Compound, Symmetry, System, Theory, Remark, Result
Co₄IrRu₂, Cm, -, DFT (r2SCAN), -, N(E) within ~0.4 eV of E_F 1.032 states/eV per atom; near-E_F spin polarization -29.96 %; largest single-site spin moment (m_max) 1.958 μB
Bi₂Mg, C2/m, "neutral antisite Bi on the Mg sublattice (BiMg), 36-atom cell", HISS, "doubtful: the cells may differ in a second way, such as a distortion that only some of them made, so their differences needn't come from the stated change", N(E) within ~0.4 eV of E_F 0.361 states/eV per atom